Pt2GeBi(010) surface (space group Pbcm, No. 57), 7.3 Å slab by HSE (remark: doubtful: it includes the strain energy of another functional's geometry) -> surface energy per unit area 0.7 J m-2
Ta5Mo3(010) surface (space group C2/m, No. 12), 8.0 Å slab by r²SCAN -> surface energy per unit area 3.3 J m-2
Y2NiZn(110) surface (space group Fm-3m, No. 225), 12.1 Å slab by SevenNet-l3i5 (machine-learned potential) -> surface energy per unit area 0.7 J m-2
SrFe2ZrO6(010) surface (space group Pmn21, No. 31), 11.0 Å slab by r²SCAN (remark: not the ground state; doubtful: it includes the strain energy of another functional's geometry) -> surface energy per unit area 0.9 J m-2
ScIn3GaN5(11-20) surface (space group R3m, No. 160), 5.2 Å slab by PET-OMat-S (machine-learned potential) -> surface energy per unit area 1.4 J m-2
gallium orthovanadate(110) surface (space group Cmcm, No. 63), 13.8 Å slab by GGA-PBEsol -> surface energy per unit area 2.1 J m-2
La3Pd2Si2N3(100) surface (space group I4/mmm, No. 139), 3.9 Å slab by r²SCAN -> surface energy per unit area 1.1 J m-2
Ca2Au2Cu(100) surface (space group Immm, No. 71), 8.4 Å slab by GGA-PBEsol -> surface energy per unit area 1.0 J m-2
orthorhombic GdVO3(100) surface, 11.2 Å slab by GGA-PBEsol (remark: not the ground state) -> surface energy per unit area 1.4 J m-2
Pt2Te(0001) surface (space group P63/mmc, No. 194), 17.4 Å slab by HISS (remark: doubtful: it includes the strain energy of another functional's geometry) -> surface energy per unit area 1.9 J m-2
LaSeCl(100) surface (space group Pnma, No. 62), 11.3 Å slab by HISS (remark: doubtful: it includes the strain energy of another functional's geometry) -> surface energy per unit area 0.7 J m-2
TaTi2SiC4 (space group P3m1), (11-20) surface, 4.9 Å film by r²SCAN+D3(BJ) -> surface energy per unit area 2.3 J m-2